{"formula": "orthorhombic Ti₂WGe₆", "sg": "C222", "xc": "DFT-PBEsol", "formation energy [eV/atom]": -0.4}